Simulation summary

Calculations on a (10$\bar{1}$0) slab of wurtzite ZnS (6.6 Å film) with PBEsol yield a mean nearest-neighbour distance of 2.242 Å, a slab thickness between the outermost nuclei of 4.752 Å and a smallest interatomic separation of 2.204 Å.

Calculations on vanadium at the titanium position (site 1 of 2) in ordered Ba$_{0.5}$Sr$_{0.5}$TiO$_3$ in R3m (1 in 8) with r2SCAN (remark: doubtful) yield a substitution energy of 2.30 eV.

Calculations on a sheet of tetradymite-type Sb$_2$SeTe$_2$ (3 layers) with PBE+D3(BJ) yield an electron affinity of 4.37 eV.

With PBEsol, we obtain for N2 Ta1 Ti2 W1 in P4mm a lowest Γ-point phonon frequency excluding acoustic modes (imaginary reported as negative) of 78.12 1/cm.